Calculated properties

Compound  Symmetry  Case  Method  Mo site moment, m(Mo) [μ_B]  V_rel [Å^3]  Minimum Mo-C distance [Å]
Al1 C1 Ta2  P63/mmc, hexagonal  Mo_{Ta}  r2SCAN  0  -1.9  2.16